DFT results

compound	system	functional	remark	result
aqueous cleavage of the Sn-O bond of Sn(OH)3-OSn(OH)3 (a cluster model of SnO2) by oxalic acid	3 additional explicit water molecules, 1 M etchant, alternative to the lowest pathway found, incoming group binds to the metal first	ωB97M-V/C-PCM//B3LYP-D4	this method missed its lab check; rough, as a constrained structure stands in for a saddle; the metal has fewer neighbors than in many solids, so may react far more easily than its film; the metal may hold too few waters; ωB97M-V's barriers on metals are below measured ones; forms with a further bridge, which can be much lower, were left out	Gibbs energy barrier at 25 °C (largest rise from the reactants or any minimum reached first) 51.6 kJ/mol
aqueous cleavage of the Si-N bond of SiCl(OH)2-NHSiH3 (a cluster model of nitride with leftover Cl) by H3PO4	extra explicit waters: 3, etchant: 1 M, mechanism: associative	ωB97M-V/C-PCM//B3LYP-D4	this method missed its lab check; ωB97M-V's Si-N barriers are far below those from measured etch rates	Gibbs energy barrier at 25 °C (largest rise from the reactants or any minimum reached first) 35.1 kJ/mol; log10 of the Eyring rate per bond in s⁻¹ (25 °C, 1 mol/L of etchant) 6.6
cleavage of the Ge–O bond by HCl in water for the GeF3-OSiH3 cluster model of oxidized SiGe	associative reaction path, 1 M etchant as a preformed complex, 3 added explicit waters	PBE0-D3(BJ)/SMD//B3LYP-D4	this method missed its lab check	Gibbs energy barrier at 25 °C (largest rise from the reactants or any minimum reached first) 34.3 kJ/mol; log10 of the Eyring rate per bond in s⁻¹ (25 °C, 1 mol/L of preassociated etchant) 6.8
the aqueous cleavage of the Si-H bond of SiH(SiH3)2-H (a cluster model of silicon) by OH⁻ with N(CH3)4⁺	3 further explicit waters, etchant at 1 mol/L, its parts already together, associative path	r2SCAN-D4/SMD//B3LYP-D4	this method missed its lab check; rough, as its top isn't a saddle	Gibbs energy barrier at 25 °C (largest rise from the reactants or any minimum reached first) 66.9 kJ/mol; log10 of the Eyring rate per bond in s⁻¹ (25 °C, 1 mol/L of preassociated etchant) 1.1
cleavage of the Si–O bond by H3PO4 in water for the Si(OH)3-OGe(OH)3 cluster model of oxidized SiGe	extra explicit waters: 3, etchant: 1 M, mechanism: associative	r2SCAN-D4/SMD//B3LYP-D4	this method missed its lab check	Gibbs energy barrier at 25 °C (largest rise from the reactants or any minimum reached first) 54.6 kJ/mol; log10 of the Eyring rate per bond in s⁻¹ (25 °C, 1 mol/L of etchant) 3.2
reaction in which H2O2 oxidizes the Si-Si bond of the silicon model cluster Si(SiH3)2F-SiH3 in water	3 extra explicit H2O, [etchant] = 1 M, multistep oxidation pathway	LC-ωPBE-D3(BJ)/SMD//B3LYP-D4	this method missed its lab check	Gibbs energy barrier at 25 °C (largest rise from the reactants or any minimum reached first) 87.3 kJ/mol; log10 of the Eyring rate per bond in s⁻¹ (25 °C, 1 mol/L of etchant) -2.5
the aqueous cleavage of the Hf-O bond of Hf(OH)3-OTi(OH)3 (a cluster model of doped or mixed HfO2) by water	3 further explicit waters, in pure water, hydrolysis	ωB97M-V/C-PCM//B3LYP-D4	this method missed its lab check; the metal has fewer neighbors than in many solids, so may react far more easily than its film; the metal may hold too few waters; ωB97M-V's barriers on metals are below measured ones; forms with a further bridge, which can be much lower, were left out	Gibbs energy barrier at 25 °C (largest rise from the reactants or any minimum reached first) 92.3 kJ/mol; log10 of the Eyring rate per bond in s⁻¹ (25 °C, in pure water) -3.4
aqueous SiF2O(SiH2O) + HF ring-opening reaction (Si–O scission at SiF2-O, cluster model of strained SiO2)	extra explicit waters: 3, etchant: 1 M, mechanism: associative	DLPNO-CCSD(T)/CBS//B3LYP-D4 plus ωB97M-V/SMD solvation	this method missed its lab check; rough, as its top isn't a saddle	Gibbs energy barrier at 25 °C (largest rise from the reactants or any minimum reached first) 36.7 kJ/mol; log10 of the Eyring rate per bond in s⁻¹ (25 °C, 1 mol/L of etchant) 6.4
aqueous Zr(OH)3-OZr(OH)3 + H3PO4 reaction (Zr–O cleavage, ZrO2 cluster model)	3 additional explicit water molecules, 1 M etchant, alternative to the lowest pathway found, incoming group binds to the metal first	r2SCAN-D4/SMD//B3LYP-D4	this method missed its lab check; rough, as a constrained structure stands in for a saddle; the metal has fewer neighbors than in many solids, so may react far more easily than its film; the metal may hold too few waters; ωB97M-V's barriers on metals are below measured ones; forms with a further bridge, which can be much lower, were left out	Gibbs energy barrier at 25 °C (largest rise from the reactants or any minimum reached first) 61.9 kJ/mol
aqueous reaction Al(OH)2(H2O)-OSi(OH)3 + F⁻ (Al–O cleavage, Al silicate cluster model)	3 additional explicit waters, etchant concentration 1 mol/L, via initial coordination of the entering group to the metal	DLPNO-CCSD(T)/CBS//B3LYP-D4 plus ωB97M-V/SMD solvation	this method missed its lab check; the metal has fewer neighbors than in many solids, so may react far more easily than its film; the metal may hold too few waters; ωB97M-V's barriers on metals are below measured ones; forms with a further bridge, which can be much lower, were left out	Gibbs energy barrier at 25 °C (largest rise from the reactants or any minimum reached first) 77.3 kJ/mol; log10 of the Eyring rate per bond in s⁻¹ (25 °C, 1 mol/L of etchant) -0.8
wet-chemical oxidation of the Si-H bond in a Si(SiH3)(OH)2-H cluster representing silicon by aqueous HO2⁻	3 extra explicit H2O, [etchant] = 1 M, multistep oxidation pathway	DLPNO-CCSD(T)/CBS//B3LYP-D4 plus ωB97M-V/SMD solvation	this method missed its lab check	Gibbs energy barrier at 25 °C (largest rise from the reactants or any minimum reached first) 50.3 kJ/mol; log10 of the Eyring rate per bond in s⁻¹ (25 °C, 1 mol/L of etchant) 4.0
aqueous Zr(OH)2F-OZr(OH)3 + HF reaction (Zr–O cleavage, ZrO2 cluster model)	3 further explicit waters, etchant at 1 mol/L, a second alternative to the lowest path found, a path on which the metal first binds the new group	ωB97M-V/SMD//B3LYP-D4	this method missed its lab check; the metal has fewer neighbors than in many solids, so may react far more easily than its film; the metal may hold too few waters; ωB97M-V's barriers on metals are below measured ones; forms with a further bridge, which can be much lower, were left out	Gibbs energy barrier at 25 °C (largest rise from the reactants or any minimum reached first) 50.5 kJ/mol